DFT results

Within r2SCAN meta-GGA, LaAgSi2 (Cmcm) is found to have an unscreened free-carrier plasma energy ħω_p of 3.71 eV, a lowest principal unscreened plasma frequency of 3.39 eV, a lowest plasmon energy of 14.06 eV, a fraction of incident sunlight absorbed by an opaque specimen of 45 %, a VLT (10 nm film) of 26 % and a spectral extent of optical hyperbolicity of 0.00 eV.

Within r2SCAN meta-GGA, AuHf4N2S (P-6m2) is found to have an unscreened free-carrier plasma energy ħω_p of 3.43 eV, a lowest principal unscreened plasma frequency of 2.40 eV, a lowest plasmon energy of 17.75 eV, a localised surface plasmon Q factor (−ε_1/ε_2) for 633 nm light of 0.33, a fraction of incident sunlight absorbed by an opaque specimen of 40 % and a VLT (10 nm film) of 27 %.

Ba3Pt4Zn7 (C2/m) was studied in r2SCAN meta-GGA, where its unscreened free-carrier plasma energy ħω_p equals 3.22 eV, its lowest principal unscreened plasma frequency equals 2.11 eV, its lowest plasmon energy equals 10.42 eV, its localised surface plasmon Q factor (−ε_1/ε_2) for 633 nm light equals 0.22, its fraction of incident sunlight absorbed by an opaque specimen equals 42 % and its VLT (10 nm film) equals 32 %.

Within r2SCAN meta-GGA, La7Sn (Fm-3m) is found to have an unscreened free-carrier plasma energy ħω_p of 3.13 eV, a lowest plasmon energy of 9.36 eV, a localised surface plasmon Q factor (−ε_1/ε_2) for 633 nm light of 0.56, a fraction of incident sunlight absorbed by an opaque specimen of 27 %, a VLT (10 nm film) of 21 % and an absorptive part ε_2 of the interband dielectric function averaged from 800 to 2500 nm of 67.

Ca2Ge2Bi (Cmmm) was studied in r2SCAN+rVV10, where its unscreened free-carrier plasma energy ħω_p equals 4.37 eV, its lowest principal unscreened plasma frequency equals 4.11 eV, its lowest plasmon energy equals 13.64 eV, its fraction of incident sunlight absorbed by an opaque specimen equals 50 %, its VLT (10 nm film) equals 33 % and its spectral extent of optical hyperbolicity equals 0.00 eV.

Hf2Cd (I4/mmm) was studied in r2SCAN meta-GGA, where its unscreened free-carrier plasma energy ħω_p equals 3.67 eV, its lowest principal unscreened plasma frequency equals 3.42 eV, its lowest plasmon energy equals 13.53 eV, its localised surface plasmon Q factor (−ε_1/ε_2) for 633 nm light equals 0.02, its fraction of incident sunlight absorbed by an opaque specimen equals 43 % and its VLT (10 nm film) equals 24 %.

Sc5Rh6Au (Immm) was studied in r2SCAN meta-GGA, where its unscreened free-carrier plasma energy ħω_p equals 4.06 eV, its lowest principal unscreened plasma frequency equals 3.68 eV, its lowest plasmon energy equals 10.62 eV, its localised surface plasmon Q factor (−ε_1/ε_2) for 633 nm light equals 0.16, its fraction of incident sunlight absorbed by an opaque specimen equals 44 % and its VLT (10 nm film) equals 33 %.

La2Zn5Ge3 (Ibam) was studied in r2SCAN meta-GGA, where its unscreened free-carrier plasma energy ħω_p equals 3.07 eV, its lowest principal unscreened plasma frequency equals 2.35 eV, its lowest plasmon energy equals 13.41 eV, its fraction of incident sunlight absorbed by an opaque specimen equals 41 %, its VLT (10 nm film) equals 19 % and its spectral extent of optical hyperbolicity equals 0.00 eV.